Computed values

GW (G0W0 from PBE) gives Al3AsPSb in P3m1, No. 156 a calculated band gap Eg of 1.06 eV. GLLB-SC predicts that BaMg2Sb2 in P-3m1, No. 164 has a calculated band gap Eg of 1.87 eV.